Calculations on MoSeTe (#160) ([1-100], [0001] shear strain component = +3%) with PBE+D3(BJ) yield a lowest ω_opt(Γ) (< 0 if imaginary) of 137.7 cm⁻¹, an orientationally averaged electronic relative permittivity εr,∞ of 16.83 and a zero-frequency electronic refractive index (directional average) of 4.102.
With PBEsol, we obtain for Ru2YSi2 (#139) (under an applied pressure of 12 GPa) a lowest ω_opt(Γ) (< 0 if imaginary) of 163.2 cm⁻¹.
Calculations on a two-dimensional structure of MoSSe (biaxial in-plane strain ε = +2%) with PET-OMAD-S (machine-learned potential) yield a lowest ω_opt(Γ) (< 0 if imaginary) of 200.1 cm⁻¹.
With PET-OMAD-S (machine-learned potential), we obtain for Ba2CaReS6 (I4/m) a lowest ω_opt(Γ) (< 0 if imaginary) of 44.58 cm⁻¹.